## KLaS2 (R-3m), (11-20) surface, 8.5 Å film
DFT-LDA results
valence band maximum below the vacuum level: 4.6 eV

## (110) Ir3Ni surface (P4/mmm), 7.6 Å film
HSE results
remark: doubtful: it includes the strain energy of another functional's geometry
E_surf: 3.4 J/m2

## (010) Pb3SnSe2Te2 surface (Cm), 4.4 Å film
GGA-PBEsol results
valence band maximum below the vacuum level: 4.6 eV

## Mo6Ag (Fmmm), (010) surface, 4.4 Å film
r²SCAN results
work function: 4.4 eV